Computed values

the reaction CHC* + O* → C2* + OH* on Ru(10-11) by rev-vdW-DF2 (remark: this method missed its lab check) -> activation energy E_a (reference: reactants adsorbed separately) 1.59 eV
reaction CH3NCH2* + O* → CH3NCH* + OH* on the Mo(110) surface by optB88-vdW//rev-vdW-DF2 (remark: the same calculation in rev-vdW-DF2 missed its lab check; a lower path, on which other bonds change too, may exist) -> activation energy E_a (reference: reactants adsorbed separately) 1.57 eV
elementary step H* + Ti(CH3CH(CH2)CH3)I3* → CH3CH(CH3)CH3* + TiI3* on Al3Ti(110) (Al termination) by rev-vdW-DF2 (remark: this method missed its lab check; the path may rise further; only an estimate, as no saddle converged) -> activation energy E_a (reference: reactants adsorbed separately) 0.74 eV
surface reaction IrH(PF3)4(ads) + H(ads) → Ir(PF3)4(ads) + H2(ads) on Al/Ir-terminated IrAl(110) by r2SCAN+rVV10//rev-vdW-DF2 (remark: the same calculation in rev-vdW-DF2 missed its lab check; only an estimate, as no saddle converged) -> activation energy E_a (reference: reactants adsorbed separately) 2.20 eV
reaction ScHCp2* + H* → ScCp2* + H2* on Al/Sc-terminated Al3Sc(111) by r2SCAN+rVV10//rev-vdW-DF2 (remark: the same calculation in rev-vdW-DF2 missed its lab check; only an estimate, as no saddle converged) -> activation energy E_a (reference: reactants adsorbed separately) 1.30 eV
the reaction OCHC(O)O* + O* → OC(O)CO* + OH* on Cu(111) by RPBE//rev-vdW-DF2 -> activation energy E_a (reference: reactants adsorbed separately) 0.85 eV
the reaction cyclo[C(CHC)CHCHCHCH]* + O* → cyclo[C(CHC)CCHCHCH]* + OH* on Ir(111) by r2SCAN+rVV10//rev-vdW-DF2 (remark: the same calculation in rev-vdW-DF2 missed its lab check; the barrier may be too low, as DFT didn't follow the whole path) -> activation energy E_a (reference: reactants adsorbed separately) 1.57 eV
the reaction H2* + F* → HF* + H* on N/Ti-terminated TiN(100) by rev-vdW-DF2 (remark: this method missed its lab check; freeing the products takes more than this barrier; DFT didn't follow the whole path; a reactant or product has no intact minimum) -> activation energy E_a (reference: reactants adsorbed separately) 1.48 eV
reaction (CH3)2NNH2* + O* → CH3N(CH2)NH2* + OH* on the W(110) surface by r2SCAN+rVV10//rev-vdW-DF2 (remark: the same calculation in rev-vdW-DF2 missed its lab check) -> activation energy E_a (reference: reactants adsorbed separately) 1.45 eV
reaction CH3C(O)CHC(CH2)O* + O* → CH2C(O)CHC(CH2)O* + OH* on the Rh(211) surface by optB88-vdW//rev-vdW-DF2 (remark: the same calculation in rev-vdW-DF2 missed its lab check; the barrier may be too low, as DFT didn't follow the whole path) -> activation energy E_a (reference: reactants adsorbed separately) 0.93 eV
*Mo(NH)F + *H → *Mo(NH) + *HF over Mo/N-terminated β-phase Mo2N(001) by rev-vdW-DF2 (remark: this method missed its lab check; the barrier may be far too high, as the path may not begin at the reactant's lowest pose) -> activation energy E_a (reference: reactants adsorbed separately) 2.77 eV
reaction of adsorbed NH3 with adsorbed Br to form adsorbed NH2 and adsorbed HBr on the Si-terminated (111) surface of TiSi2 in the C54 structure by r2SCAN+rVV10//rev-vdW-DF2 (remark: the same calculation in rev-vdW-DF2 missed its lab check) -> activation energy E_a (reference: reactants adsorbed separately) 1.22 eV
Ti(CH3)Cl3* + AlCl2* -> Ti(CH3)Cl2* + AlCl3* on γ-TiAl(110) with Al termination by optB88-vdW//rev-vdW-DF2 (remark: the same calculation in rev-vdW-DF2 missed its lab check) -> activation energy E_a (reference: reactants adsorbed separately) 0.37 eV
the reaction NH* + O* → OH* + N* on Si-terminated tetragonal MoSi2(112) by rev-vdW-DF2 (remark: this method missed its lab check) -> activation energy E_a (reference: reactants adsorbed separately) 0.71 eV
surface reaction RuCl2(CO)3(ads) + SiH3(ads) → RuCl(CO)3(ads) + SiH3Cl(ads) on the Ru/Si-terminated (110) surface of CsCl-type RuSi by optB88-vdW//rev-vdW-DF2 (remark: the same calculation in rev-vdW-DF2 missed its lab check; a lower path, on which other bonds change too, may exist; a much lower path may exist) -> activation energy E_a (reference: reactants adsorbed separately) 1.57 eV
the reaction AlH(CH3)2* + TaBr5* → AlH(CH3)2Br* + TaBr4* on Al-terminated Al3Ta(110) by RPBE//rev-vdW-DF2 (remark: further bonds break past the saddle) -> activation energy E_a (reference: reactants adsorbed separately) 0.39 eV